Simulation summary

An O atom (bonded to 2 In and 1 Zn at 1.95 to 2.13 Å) in a-InGaZnO4 model prepared by cooling at 270 K/ps (defect-free, quenched sample 5) was studied in r²SCAN with semicore states (remark: such values missed their lab check; a learned potential made the glass), where its quadrupole coupling C_Q of ¹⁷O equals 5.27 MHz.